DFT results

Calculations on a surface Zn atom (bonded to 3 O, and to C of the adsorbate; 0.3 Å above the adsorbate-free surface's top heavy atom) beside the adsorbed product of the step GaMe3 → GaMe2* + Me* on bare wurtzite ZnO(10-10) (coverage 0.75 per nm²) with HSE06 ΔSCF on r2SCAN+rVV10 geometries (remark: its lab check passed, but had no case like this; the product may have lower forms) yield a ΔBE(Zn 2p3/2) vs. the substrate peak of -0.33 eV.